RbTiTe2 in C2/c, #15 by r2SCAN+rVV10 => net magnetic moment μ 0.00 μ_B/atom